Calculated properties

compound, method, remark, result
Fm-3m RbBr(100) on P21/c La2SiO5(10-1), r2SCAN+rVV10, -, work of separation 0.45 J/m²; shortest distance across 2.68 Å; interface dipole -0.69 eV
C2/c Nb2O5(001) on P213 RuSi(110), r2SCAN+rVV10, -, work of separation 1.28 J/m²; shortest distance across 1.68 Å; interface dipole -0.09 eV
rhombohedral NiCl₂(0001) on monoclinic MnPS₃(001), r2SCAN+rVV10, -, work of separation 0.26 J/m²; shortest distance across 3.67 Å; interface dipole -0.03 eV
cubic Li₂Te(111) on trigonal ThCu₂P₂(0001), r2SCAN+rVV10, -, work of separation 0.56 J/m²; shortest distance across 2.60 Å; interface dipole -0.99 eV
cubic TaN(100) on hexagonal Zr(10-11), r2SCAN+rVV10, -, work of separation 3.84 J/m²; shortest distance across 2.21 Å; contact potential -0.81 eV
tetragonal Pd₄S(001) on tetragonal ZrO₂(001), r2SCAN+rVV10, this method failed a lab check: work of separation, work of separation 1.30 J/m²
Im-3m Fe(110) on R-3m KDyS2(10-14), r2SCAN+rVV10, this method failed a lab check: work of separation, work of separation 1.45 J/m²
I-4 BPO4(100) on Fm-3m PbSe(100), r2SCAN+rVV10, -, work of separation 0.23 J/m²; shortest distance across 2.93 Å; interface dipole -0.17 eV
F-43m InSb(110) on Imma MgB7(011), r2SCAN+rVV10, -, work of separation 1.45 J/m²; shortest distance across 2.28 Å; interface dipole -0.82 eV
P63/mmc Ti3AlC2(0001) on P6322 BaAl2O4(0001), r2SCAN+rVV10, this method failed a lab check: work of separation, work of separation 2.26 J/m²
Pm-3m TbZn(110) on I-42d ZnSnAs2(110), r2SCAN+rVV10, this method failed a lab check: work of separation, work of separation 2.16 J/m²
rhombohedral MoS₂(0001) on tetragonal CuAlS₂(101), r2SCAN+rVV10, -, work of separation 0.27 J/m²; shortest distance across 2.27 Å; interface dipole -0.31 eV
tetragonal AlInAs₂(112) [zincblende (110)] on orthorhombic InGaN₂(100) [wurtzite (11-20)], r2SCAN+rVV10, -, work of separation 1.48 J/m²; shortest distance across 1.87 Å; interface dipole 0.77 eV
film of Ce(111) on AlN(11−20) (wurtzite type), r2SCAN+rVV10, this method failed its lab check, work of separation 2.44 J/m²; work of adhesion (at most twice the metal's surface energy) 2.44 J/m²; contact angle 46 degrees
cubic AlAs(110) on orthorhombic BaMgF₄(010), r2SCAN+rVV10, -, work of separation 0.92 J/m²; shortest distance across 1.89 Å; interface dipole 1.77 eV
film of CuPd(110) on Ta-terminated TaN(0001) (tungsten carbide structure), r2SCAN+rVV10, -, work of separation 5.04 J/m²; work of adhesion (at most twice the metal's surface energy) 3.90 J/m²; contact angle 0 degrees; spacing 2.24 Å
tetragonal SrCu₂O₂(100) on tetragonal Sr₃SiO₅(110), r2SCAN+rVV10, -, work of separation 1.15 J/m²; shortest distance across 2.32 Å; interface dipole 0.68 eV
tetragonal TaTe₄(110) on hexagonal MnAs(10-10), r2SCAN+rVV10, -, work of separation 0.69 J/m²; shortest distance across 2.65 Å; contact potential -0.96 eV
cubic GaSb(100) on cubic LaP(100), r2SCAN+rVV10, -, work of separation 1.00 J/m²; shortest distance across 2.38 Å; interface dipole 0.89 eV
rhombohedral Zr₃O(0001) on γ-Bi₂MoO₆(120), r2SCAN+rVV10, this method failed a lab check: work of separation, work of separation 4.26 J/m²
cubic PdCu₃(100) on pyroxene-type BiGaO₃(001), r2SCAN+rVV10, this method failed a lab check: work of separation, work of separation 1.16 J/m²
orthorhombic ZnGeN₂(010) on cubic ZnS(100), r2SCAN+rVV10, -, work of separation 1.67 J/m²; shortest distance across 1.89 Å; interface dipole 0.81 eV
P4/nmm CuMnAs(110) on P6/mmm TaB2(0001), r2SCAN+rVV10, -, work of separation 3.56 J/m²; shortest distance across 2.59 Å; contact potential -0.77 eV
Pm-3m TmIn3(100) on I-4 Ni3P(110), r2SCAN+rVV10, -, work of separation 2.48 J/m²; shortest distance across 2.53 Å; contact potential -1.30 eV